We ran HSE06 ΔSCF on an added N atom (bonded to 3 C at 1.55 to 1.59 Å; 3.2 Å into the 4H-SiC from the interface at the Si face (0001) of 4H-SiC) at a C vacancy with 3 N in place of 3 Si beside it (charge +3; 3.7 Å into the 4H-SiC from the interface at the Si face (0001) of 4H-SiC) in a stack of 4H-SiC/SiO<sub>2</sub> heterostructure formed on the polar faces (remark: atoms' shifts narrowly missed their lab check; one small model of the interface; includes a wider rearrangement of the stack; atoms move off their sites) and found that its N 1s binding energy relative to the 4H-SiC valence band maximum, calibrated to one measured line is 398.73 eV. We ran PBEsol ΔSCF on r²SCAN+rVV10 geometries on an N atom (in a molecule with no bond to the surface; bonded to 2 H and C; accepting an H bond from O, donating an H bond to O) of intact adsorbed BuNH2 on a-SiO<sub>2</sub> with OH coverage of 4.1 nm⁻² (at a coverage of 0.69/nm²) (remark: its lab check passed, but had no case like this; one small patch, and a learned potential made the glass; the surface is metastable, as it has a lower form) and found that its E<sub>B</sub>(N 1s) (adsorbate-free surface E<sub>vac</sub> = 0, calibrated to one experimental line) is 405.14 eV. When an N atom (bonded to 2 C and Si, and to Al of the surface) of intact adsorbed SiH3(NiPr2) on bare α-Al<sub>2</sub>O<sub>3</sub> (0001) substrate (at a coverage of 0.73/nm²) is calculated with HSE06 ΔSCF on r²SCAN+rVV10 geometries (remark: its lab check passed, but had no case like this; at best metastable, as a reacted form is lower), the E<sub>B</sub>(N 1s) (adsorbate-free surface E<sub>vac</sub> = 0, calibrated to one experimental line) is 404.68 eV. We ran r²SCAN ΔSCF on r²SCAN+rVV10 geometries on a surface N atom (bonded to N and Si; 0.6 Å above the adsorbate-free surface's top heavy atom) beside reacted O3 (split into O (on Si) and O2 (on N and Si)) on clean (0001) surface of β-Si<sub>3</sub>N<sub>4</sub> (at a coverage of 0.67/nm²) (remark: its lab check passed, but had no case like this; the surface is metastable, as it has a lower form; other products may be lower; less sure, as electrons probably drifted into a level that the hole pulls down) and found that its E<sub>B</sub>(N 1s) (adsorbate-free surface E<sub>vac</sub> = 0, calibrated to one experimental line) is 403.57 eV, its XPS chemical shift of N 1s from the substrate component is 0.94 eV and its relaxation contribution to the N 1s chemical shift with respect to the substrate peak is -1.25 eV. When an N atom (bonded to 2 C and Ta, and to Ir of the surface; one of 3 alike) of intact adsorbed Ta(NMe2)5 on bare Ir(111) (coverage 0.98 per nm²) is calculated with PBEsol ΔSCF on r²SCAN+rVV10 geometries (remark: its lab check passed, but had no case like this; partly dissociated, with a bond stretched by over 18%), the N 1s binding energy (referenced to the Fermi level, calibrated to one measured line) is 398.71 eV. We ran r²SCAN ΔSCF on r²SCAN+rVV10 geometries on a surface N atom (bonded to 2 H and Al, and to Al of the adsorbate; donating 2 H bonds to N; level with the adsorbate-free surface's top heavy atom) beside the adsorbed product of the step N-H* + AlEt3 → N-AlEt2* + C2H6 on AlN(10-10) surface with every topmost Al capped by one NH<sub>2</sub> and every topmost N by one H (at a coverage of 1.08/nm²) (remark: its lab check passed, but had no case like this; the product may have lower forms) and found that its E<sub>B</sub>(N 1s) (adsorbate-free surface E<sub>vac</sub> = 0, calibrated to one experimental line) is 402.59 eV, its XPS chemical shift of N 1s from the substrate component is 1.73 eV, its initial-state contribution to the substrate-referenced nitrogen 1s binding-energy shift is 0.73 eV and its relaxation contribution to the N 1s chemical shift with respect to the substrate peak is 1.00 eV. When a surface N atom (bonded to 4 Ti, and to Si of the adsorbate; 0.5 Å above the adsorbate-free surface's top heavy atom) beside intact adsorbed Si(nPr)Cl3 on pristine TiN (100) facet (at a coverage of 0.86/nm²) is calculated with PBEsol ΔSCF on r²SCAN+rVV10 geometries (remark: its lab check passed, but had no case like this; at best metastable, as a reacted form is lower; a bond of the surface opens), the N 1s binding energy (referenced to the Fermi level, calibrated to one measured line) is 397.48 eV and the XPS chemical shift of N 1s from the substrate component is 0.05 eV. We ran r²SCAN ΔSCF on r²SCAN+rVV10 geometries on an N atom (in C6H18HfN3; bonded to 2 C and Hf, and to Ga of the surface) of the adsorbed product of the step O-H* + Hf(NMe2)4 → O-Hf(NMe2)3* + HNMe2 on a-InGaZnO<sub>4</sub> with OH coverage of 6.9 nm⁻² (at a coverage of 0.86/nm²) (remark: its lab check passed, but had no case like this; one small patch, and a learned potential made the glass; the surface is metastable, as it has a lower form; the product may have lower forms) and found that its E<sub>B</sub>(N 1s) (adsorbate-free surface E<sub>vac</sub> = 0, calibrated to one experimental line) is 403.38 eV. When an N atom (in C6H6N; bonded to H and C, and to Ga of the surface; accepting an H bond from N, donating an H bond to N) of the adsorbed product of the step NH2* + aniline → NHPh* + NH3 on GaN(10-10) surface with every topmost Ga capped by one NH<sub>2</sub> and every topmost N by one H (at a coverage of 1.01/nm²) is calculated with r²SCAN ΔSCF on r²SCAN+rVV10 geometries (remark: its lab check passed, but had no case like this; the product may have lower forms), the E<sub>B</sub>(N 1s) (adsorbate-free surface E<sub>vac</sub> = 0, calibrated to one experimental line) is 401.99 eV, the XPS chemical shift of N 1s from the substrate component is 0.92 eV, the initial-state contribution to the substrate-referenced nitrogen 1s binding-energy shift is -0.02 eV and the relaxation contribution to the N 1s chemical shift with respect to the substrate peak is 0.94 eV. We ran r²SCAN ΔSCF on r²SCAN+rVV10 geometries on an N atom (in C7H12HfNO; bonded to 2 C and Hf, and to Zr of the surface) of the adsorbed product of the step O-Hf(C5H5)(NMe2)2* + H2O → O-Hf(C5H5)(NMe2)(OH)* + HNMe2 (earlier: HfCp(NMe2)3 binds at O-H and loses NMe2 as HNMe2) on hydroxylated monoclinic ZrO2(-111), with 4.5 bridging OH per nm² (coverage 0.75 per nm²) (remark: its lab check passed, but had no case like this; the product may have lower forms) and found that its E<sub>B</sub>(N 1s) (adsorbate-free surface E<sub>vac</sub> = 0, calibrated to one experimental line) is 402.89 eV. When an N atom (in C4H12N2Si; bonded to 2 C and Si) of reacted SiH2(NMe2)2 (split into C4H13N2Si (on Ru) and H (on Ru)) on clean (0001) surface of ruthenium (at a coverage of 0.99/nm²) is calculated with PBEsol ΔSCF on r²SCAN+rVV10 geometries (remark: its lab check passed, but had no case like this; other products may be lower), the N 1s binding energy (referenced to the Fermi level, calibrated to one measured line) is 398.28 eV. We ran PBEsol ΔSCF on r²SCAN+rVV10 geometries on an N atom (bonded to N and O) of intact adsorbed N2O on bare (-111) surface of monoclinic HfO<sub>2</sub> (at a coverage of 0.76/nm²) (remark: its lab check passed, but had no case like this; less sure, as electrons probably drifted into a level that the hole pulls down) and found that its E<sub>B</sub>(N 1s) (adsorbate-free surface E<sub>vac</sub> = 0, calibrated to one experimental line) is 410.70 eV. When an N atom (in H3N2; bonded to 2 H and N, and to Mo of the surface) of the adsorbed product of the step N2H4 → NHNH2* + H* (N2H4 dissociates at a bond to H) on clean (110) surface of molybdenum (at a coverage of 0.89/nm²) is calculated with RPBE ΔSCF on r²SCAN+rVV10 geometries (remark: the product may have lower forms), the N 1s binding energy (referenced to the Fermi level, calibrated to one measured line) is 400.48 eV. We ran PBEsol ΔSCF on r²SCAN+rVV10 geometries on an N atom (bonded to 2 C, and to Si and Ti of the surface) of intact adsorbed pyridine on bare, unpassivated (001) surface of the C54 polymorph of TiSi<sub>2</sub> (at a coverage of 0.64/nm²) (remark: its lab check passed, but had no case like this; the thin slab distorts; the surface is metastable, as it has a lower form) and found that its N 1s binding energy (referenced to the Fermi level, calibrated to one measured line) is 398.94 eV. We ran r²SCAN ΔSCF on r²SCAN+rVV10 geometries on an N atom (bonded to 2 C and Si) of intact adsorbed SiH(NMe2)3 on clean (111) surface of rhodium (at a coverage of 1.01/nm²) (remark: its lab check passed, but had no case like this; partly dissociated, with a bond stretched by over 18%; at best metastable, as a reacted form is lower) and found that its N 1s binding energy (referenced to the Fermi level, calibrated to one measured line) is 397.86 eV. When an N atom (in N2, which has no bond to the surface; bonded to N; one of 2 alike) of reacted N2O (split into N2 (with no bond to the surface) and O (on Si)) on Si(100)-(2×1), with one Cl on each dimer atom (coverage 0.85 per nm²) is calculated with r²SCAN ΔSCF on r²SCAN+rVV10 geometries (remark: other products may be lower; less sure, as electrons probably drifted into a level that the hole pulls down; a charge-transfer final state, so the main line may lie higher), the E<sub>B</sub>(N 1s) (adsorbate-free surface E<sub>vac</sub> = 0, calibrated to one experimental line) is 406.71 eV. When an N atom (bonded to 2 C and Si) of intact adsorbed SiH3(NiPr2) on pristine RuAl (110) facet (at a coverage of 1.00/nm²) is calculated with PBEsol ΔSCF on r²SCAN+rVV10 geometries (remark: its lab check passed, but had no case like this; at best metastable, as a reacted form is lower), the N 1s binding energy (referenced to the Fermi level, calibrated to one measured line) is 398.53 eV. When a surface N atom (bonded to 4 Ta, and to Al of the adsorbate; 0.3 Å above the adsorbate-free surface's top heavy atom) beside intact adsorbed AlCl3 on adsorbate-free cubic-phase TaN(100) with structural distortion (at a coverage of 0.65/nm²) is calculated with RPBE ΔSCF on r²SCAN+rVV10 geometries (remark: its lab check passed, but had no case like this; the thin slab distorts; the surface is metastable, as it has a lower form; the slab is probably too thin, so it may be 0.4 eV off), the N 1s binding energy (referenced to the Fermi level, calibrated to one measured line) is 397.76 eV and the XPS chemical shift of N 1s from the substrate component is -0.69 eV.